gaseous WOBr2, name: dibromooxotungsten
functional: ωB97M-V//ωB97X-D3(BJ)
remark: a ground state's spin is unsure
W 5d contribution to the hole orbital after ionisation without geometry relaxation: 67 %
Br 4p contribution to the hole orbital after ionisation without geometry relaxation: 31 %
RMS radius of the orbital vacated by vertical ionization: 1.8 Å